DFT results

Within rev-vdW-DF2, the band of the Hf-O stretch of OH bonded to Hf (mixed with the bend of OH bonded to Hf; the 3rd highest in wavenumber of 3 such; 2 modes per cell) at the reacting site before the step Hf-O-H* + SiH(NMe2)3 → Hf-O-SiH(NMe2)2* + HNMe2 (earlier: HfCl4 binds at O-H and loses Cl as HCl, then H2O replaces the grafted group's Cl with OH, releasing HCl (three times)) on α-cristobalite SiO2(101) with 4.9 single silanols per nm² (1.6 nm² cell) is found to have a mean length of the stretching bonds of 2.028 Å.